## interface between VRh₃ and GaN(101̄0)
r2SCAN results
γ_int: 1.93 J/m²